First-principles data

Compound, Space group, Functional, Crystal density [g/cm³], Energy above the lowest-energy combination of other phases [meV per atom], E_coh per atom [eV per atom], Fermi-level density of states [per eV per atom]
tetragonal Fe2MnSi, "P4/mmm, #123", r²SCAN, 6.94, 40, 4.53, 0.30